Ge1 Si2 Sn1 [#156], +1% biaxial strain in the (0001) plane by GFN1-xTB (tight binding) => lowest q = 0 optical phonon frequency ν_opt (minus sign if imaginary) 35.24 1/cm